BaIr2B2 (I4/mmm, tetragonal) | PBEsol | DOS near EF (about ±0.2 eV) 0.254 states/eV per atom | Drude plasma energy ħω_p averaged over directions 3.330 eV | Drude plasma frequency for light polarized in the basal plane 3.584 eV | ħω_p,c 2.755 eV | ρ × λ (directional average) 25.14 10⁻¹⁶ Ω m² | (ρλ)_ab 21.65 10⁻¹⁶ Ω m²